Simulation summary

DFT-PBEsol run on Fe3MnNiPt [Pmm2], at 7.5 gigapascals (remark: doubtful) finished: net spin moment = 0.92 μ_B/atom
rVV10 run on IOPu [P4/nmm] finished: net spin moment = 1.67 μ_B/atom
OFR2 run on Ir7Ni [Fm-3m] finished: net spin moment = 0.27 μ_B/atom
LDA+U run on FeNiTi2O6 [R3] finished: net spin moment = 0.60 μ_B/atom
OFR2 run on CrFe3V8 [C2/m] finished: net spin moment = 0.14 μ_B/atom
HISS run on B4Co2Mn [Immm], moments aligned ↑↑↓↓ finished: net spin moment = 0.00 μ_B/atom
DFT-PBEsol run on Hg2PdTi [P4/mmm] (remark: not the ground state) finished: net spin moment = 0.37 μ_B/atom
DFT-PBEsol run on S4Sn3Te4V [C2] finished: net spin moment = 0.05 μ_B/atom
rVV10 run on MnFe2PdCo2 [P4mm] finished: net spin moment = 2.13 μ_B/atom
DFT-PBEsol run on Ge2Nb3SiV3 [P-62m], at 5 gigapascals finished: net spin moment = 0.22 μ_B/atom
DFT (r2SCAN) run on Au3GaMn [P2_1/m] finished: net spin moment = 0.87 μ_B/atom
optB88-vdW run on AgCoPt4Ru2 [P4/mmm] finished: net spin moment = 0.54 μ_B/atom